DFT results

tetragonal Cd5Cu in P4/mmm was studied in MACE-MPA-0 (machine-learned potential), where its ΔEf equals 0.03 eV per atom. Within HLE17, monoclinic MoPt2Se6 in C2/m is found to have a DOS within ~0.2 eV of EF of 0.420 states/eV per atom, a spin polarisation near the Fermi level of 73.12 % and a highest spin magnetic moment among all atomic sites of 2.359 Bohr magnetons. trigonal WNb3C2N2 in P3m1 was studied in r²SCAN, where its elastic constant C33 equals 827.4 GPa, its elastic constant C44 equals 179.6 GPa, its Poisson's ratio from the Hill-averaged bulk and shear moduli equals 0.238, its longitudinal acoustic velocity (polycrystalline average) equals 7.859 km s⁻¹, its aggregate shear-wave velocity VS equals 4.607 km s⁻¹ and its Debye temperature (elastic) equals 685.2 K. Within GGA-PBEsol, cubic Pb2InNbO6 in Fm-3m is found to have a volume of 13.7 Å³/atom. Within LDA, tetragonal Ti3MoRu3Co in P4mm is found to have a net spin moment of 0.14 μ_B/atom. Within r²SCAN, Be2Mg3Se2Te3 in R3m is found to have an average electron effective mass of 0.25 m_0. Mn2NiAl3 in P4/mmm was studied in GGA-PBEsol (remark: without LO-TO splitting), where its maximum zone-center phonon frequency (no LO-TO splitting) equals 345 cm⁻¹. L12-ordered AgCu3 was studied in OFR2 (remark: doubtful), where its mean Fermi velocity ⟨vF⟩ equals 8.520 10⁵ m/s. hexagonal La2YScO6 in P-6m2 (-2% uniaxial strain along [0001]) was studied in r²SCAN, where its volume equals 19.4 Å³/atom. tetragonal Sc3Au2In in P4/mmm was studied in OFR2, where its ΔEf equals -0.72 eV per atom. C30H18 in C2/c (at 2 GPa) was studied in AK13, where its average electron effective mass equals 1.44 m_0. K2NiF4-type Ba2SnO4 (+1.5% shear strain between [110] and [001]) was studied in GGA-PBEsol, where its elastic strain energy equals 0.493 meV/atom and its shear stress equals 0.644 GPa. pyrochlore Bi2Sn2O7 was studied in HSE, where its theoretical electronic band gap equals 3.87 eV. Measurements on Bi2Sn2O7 (phase not stated) find an optical gap of 2.75 eV (Tauc plot, hydrothermal powder, UV-vis diffuse reflectance). Within GGA-PBEsol, tetragonal RbMnSe2 in I-4m2 is found to have a volume of 26.9 Å³/atom. Within GGA-PBEsol, tetragonal HfCo4Zn2Ge in P4/mmm is found to have a minimum optical phonon frequency ω_min at the Γ point (imaginary modes negative) of 135.0 cm⁻¹. Within GGA-PBEsol, Ba2BiTaO6 in C2/m (+2% uniaxial strain along [100]) is found to have a longest O–neighbour distance in the first coordination sphere of 2.003 Å and an average transverse strain of -0.577 %.